Calculated properties

Q: What does ωB97M(2)//PBE0-D3(BJ) give for the gas-phase reaction Ru(MeCp)(dmpd) + NH3 → Ru(dmpd)(NH2) + MeCpH (dmpd: 2,4-dimethylpentadienyl) (remark: not checked against measurements)?
A: The ΔH(298 K) of reaction is 270.2 kJ mol⁻¹.

Task: estimate the ωB97M-V//PBE0-D3(BJ) result for the gas-phase reaction SnH3(NCO) → SnH2 + HNCO (remark: not checked against measurements).
Answer: ΔH(298 K) of reaction 119.9 kJ mol⁻¹, Gibbs free energy change of the reaction at 298 K and 1 bar 79 kJ mol⁻¹, Gibbs free energy change of the reaction at 500 K and 1 bar 50 kJ mol⁻¹ and Gibbs free energy change of the reaction at 700 K and 1 bar 21 kJ mol⁻¹

Task: estimate the ωB97M(2)//PBE0-D3(BJ) result for the gas-phase reaction Nb(NtBu)(NEt2)3 + HF → Nb(NtBu)F(NEt2)2 + HNEt2 (remark: not checked against measurements).
Answer: ΔH(298 K) of reaction -94.6 kJ mol⁻¹

Task: estimate the r²SCAN-D4//ωB97X-D3(BJ) result for the oxidative addition Rh(CH₂CHCH₂)(CO)(g) + SiH₂Cl₂(g) → RhH(CH₂CHCH₂)(SiHCl₂)(CO)(g) (remark: the same calculation in ωB97M-V missed its lab check on transition metals' reaction enthalpies; the bond is only partly broken in the product).
Answer: molar reaction enthalpy ΔrH at T = 298 K -166.9 kJ mol⁻¹

Task: estimate the ωB97M(2)//PBE0-D3(BJ) result for the gas-phase reaction SiH4 + HF → SiH3F + H2.
Answer: ΔH(298 K) of reaction -109.4 kJ mol⁻¹

Q: What does CCSD(T)//ωB97X-D3(BJ) give for the gas-phase reaction HCl + Si(OH)(OSiH3)3 → H2O + SiCl(OSiH3)3 (second reactant: a molecular model of a lone silanol; surface modeled: silica) (remark: not checked against measurements)?
A: The molar reaction enthalpy ΔrH at T = 298 K is 16.0 kJ mol⁻¹.

Task: estimate the PBE0-D3(BJ)//ωB97X-D3(BJ) result for the gas-phase reaction between MoOCl₃ and SiH₄ yielding the addition product MoH(SiH₃O)Cl₃ (remark: not checked against measurements).
Answer: molar reaction enthalpy ΔrH at T = 298 K -33.1 kJ mol⁻¹

Q: What does ωB97M(2)//PBE0-D3(BJ) give for the gas-phase reaction In(OiPr)3 + H2S → In(OiPr)2(SH) + iPrOH (remark: not checked against measurements)?
A: The ΔH(298 K) of reaction is -50.9 kJ mol⁻¹.